Simulation summary

an orthorhombic (Pca2_1) ZrO2(001) ferroelectric capacitor with Mo(110) electrodes at zero bias (8 cation planes thick, bcc Mo strained to fit the film, abrupt single-domain model, polarization counted from cubic fluorite, with 1/2 O removed for each outermost cation at its top interface, polarized away from the top interface) was studied in r²SCAN+rVV10 (remark: not checked against measurements; includes any change in the interface's reconstruction), where its reduction energy of the stoichiometric interface (relative to O2 at 0 K, uncorrected) equals 4.51 eV per O removed.

Within r²SCAN+rVV10, ferroelectric orthorhombic (Pca2_1) Hf0.5Zr0.5O2(001) sandwiched between RuAl(110) electrodes under short-circuit conditions (8 cation planes thick, ordered alloy, CsCl-type RuAl strained to fit the film, abrupt single-domain model, polarization counted from cubic fluorite, with 1 O removed for each outermost cation at its top interface, polarized toward the top interface) (remark: not checked against measurements; includes any change in the interface's reconstruction) is found to have a reduction energy of the stoichiometric interface (relative to O2 at 0 K, uncorrected) of 4.30 eV per O removed.

an orthorhombic (Pca2_1) HfO2(001) ferroelectric capacitor with W(110) electrodes at zero bias (8 cation planes thick, bcc W strained to fit the film, abrupt single-domain model, polarization counted from cubic fluorite, with 1 O removed for each outermost cation at its top interface, polarized away from the top interface) was studied in r²SCAN+rVV10 (remark: not checked against measurements; includes any change in the interface's reconstruction), where its reduction energy of the stoichiometric interface (relative to O2 at 0 K, uncorrected) equals 4.50 eV per O removed.

Within spin-polarized r²SCAN+rVV10 on geometries relaxed without spin, a zero-bias junction of FE Hf0.5Zr0.5O2(001) (Pca2_1) with O-terminated RuO2(100) on both sides (8 cation planes thick, ordered alloy, rutile RuO2 strained to fit the film, abrupt single-domain model, polarization counted from cubic fluorite, with 1 O removed for each outermost cation at its top interface, polarized away from the top interface) (remark: not checked against measurements; an electrode reconstructed; an energy is sensitive to spin; the reference film became distorted at an interface; includes any change in the interface's reconstruction) is found to have a reduction energy of the stoichiometric interface (relative to O2 at 0 K, uncorrected) of 2.89 eV per O removed.